Computed values

Q: What does rMS-RPBEl give for the (11-20) face of NaCrSe2 (sodium chromium selenide) in R3m, #160 (5.6 Å thin film)?
A: The magnetization M is 0.8 μ_B/atom.

Q: What does HISS give for the (100) surface of K2MnI5 in I4mm (12.5 Å film)?
A: The magnetization M is 0.5 μ_B/atom.

Q: What does HSE12 give for a (110)-oriented film of intermetallic MnFe3PtPd (thickness ≈ 8 Å, indices referred to the ordered cell)?
A: The magnetization M is 2.4 μ_B/atom.

Q: What does BEEF-vdW give for the (110) face of intermetallic MnCu2Ga in Fm-3m, #225 (8.3 Å thin film)?
A: The magnetization M is 1.0 μ_B/atom.